DFT results

2H-tungsten diselenide, point defect W_Se, in the growth that favours it most | r²SCAN+rVV10 with HSE06 band edges (remark: further charges may be stable) | E_form (EF at midgap): 5.21 eV
Sr₂RhF₈(110) surface [No. 12], F-terminated, with Sr beneath | DFT (r2SCAN) | Rh magnetic moment (topmost sites, within atomic spheres): 0.56 Bohr magnetons